DFT results

Compound, Space group, Case, Functional, Remark, Result
elpasolite Cs2NaInBr6, -, -, DFT (r2SCAN), -, volume 34.9 A^3/atom
Sr3Sc2O6, "I4/mmm, No. 139", +6.75% [100]/[001] shear strain, hybrid DFT (HSE06), -, computed lowest direct bandgap 4.066 eV
MnCo3Pd, "Imm2, No. 44", -, HISS, doubtful: the result may owe much to the strain of another method's geometry, electronic density of states near the Fermi level (within about 0.2 eV) 0.270 states/eV per atom; spin polarisation in the vicinity of the Fermi level -30.21 %; maximum spin magnetic moment on a single atom 3.850 μ_B
HMgOF, Pmn21, -, DFT (r2SCAN), -, computed lowest direct bandgap 5.851 eV
Fe5Pt6Mn, "Cmmm, No. 65", -, DFT (r2SCAN), -, crystal density 14.76 g/cm³; mean nearest-neighbor separation 2.657 Å; cell parameter a 3.904 Å; b 11.71 Å; c 7.406 Å; average Mn-site bond length (12 nearest neighbors) 2.744 Å
Cu2B2SSe3, "Pc, No. 7", -, MS0, doubtful: it includes the strain energy of another functional's geometry, relative energy taking the C2 atomic ordering with 50% unlike-species pairs as zero 4.299 meV atom⁻¹
TaRu4Al3, Cmmm, -, PET-MAD-S 1.6 (machine-learned potential), -, volume 13.9 A^3/atom
SnSi4, "I-4m2, No. 119", "(001) in-plane biaxial strain of +2%, no out-of-plane cell relaxation", DFT (r2SCAN), -, strain-induced change in total energy 10.39 meV atom⁻¹; mean in-plane stress (negative in compression) 3.513 GPa
δ-Sb2Te, -, -, rVV10, -, electronic density of states near the Fermi level (within about 0.2 eV) 0.060 states/eV per atom
Ti4C3As, R-3m, -, PET-OMAD-S (machine-learned potential), -, softest optical mode frequency at q = 0 (negative if unstable) 112.4 cm^-1
MgNi2Te3, P6322, +1.6% biaxial strain in the (0001) plane, PET-OMat-S (machine-learned potential), -, volume 21.4 A^3/atom
Y2Sc2Ge2N, "I4/mmm, No. 139", -, DFT (r2SCAN), -, volume 20.0 A^3/atom
LaNiSb, "P6_3/mmc, No. 194", +1.2% equibiaxial strain in (10-10), DFT-PBEsol, -, electronic density of states near the Fermi level (within about 0.2 eV) 0.524 states/eV per atom; strain-induced change in total energy 1.965 meV atom⁻¹; mean in-plane stress (negative in compression) 1.157 GPa
α-TiAu, -, +1% equibiaxial strain in (001), PBEsol+DMFT, -, largest long-lived d-shell local moment in the paramagnetic state 0.120 μ_B; largest instantaneous d-shell moment m_inst 1.663 μ_B; quasiparticle mass enhancement factor m*/mb 1.161
MgZnSiAl2, "I4mm, No. 107", -, TASK, -, electronic density of states near the Fermi level (within about 0.2 eV) 0.263 states/eV per atom
Pt3In, I4/mmm, -, hybrid DFT (HSE06), -, electronic density of states near the Fermi level (within about 0.2 eV) 0.557 states/eV per atom; ⟨vF⟩ 5.184 10⁵ m/s
PbGe4O9, "C2, No. 5", "uniaxial ε_[100] = +3.6%, ε⊥ = 0", DFT (r2SCAN), -, computed band gap Eg 4.11 eV
VWMoPd, "P4mm, No. 99", "43% unlike-species pairs, P4mm ordering", hybrid DFT (HSE06), -, electronic density of states near the Fermi level (within about 0.4 eV) 0.492 states/eV per atom
HgZnSe2, "Cm, No. 8", +1.5% [11-20] uniaxial strain, DFT (r2SCAN), -, strain-induced change in total energy 0.945 meV atom⁻¹; σ_uniaxial (tensile > 0) 0.775 GPa
CdSnAsSb, "Cc, No. 9", -2% [001] uniaxial strain, MACE-MPA-0 (machine-learned potential), -, strain-induced change in total energy 1.337 meV atom⁻¹; σ_uniaxial (tensile > 0) -0.663 GPa
NiPd5Si3, "I-4m2, No. 119", "uniaxial ε_[100] = -1.5%, ε⊥ = 0", r²SCAN+rVV10, -, electronic density of states near the Fermi level (within about 0.2 eV) 0.462 states/eV per atom; strain-induced change in total energy 2.812 meV atom⁻¹; σ_uniaxial (tensile > 0) -3.980 GPa
C16H11IO, "P1, No. 1", under an applied pressure of 1 GPa, r²SCAN+D3(BJ), -, cell parameter a 3.855 Å; b 7.026 Å; c 11.62 Å; crystal density 1.990 g/cm³; mean nearest-neighbor separation 1.180 Å; minimum distance from C to its nearest neighbors 1.077 Å
Sr2NiO3F, P4/nmm, -, DFT (r2SCAN), -, ΔEf -2.62 eV per atom
NaMgScI6, "P312, No. 149", -, DFT-PBEsol, -, ΔEf -1.37 eV per atom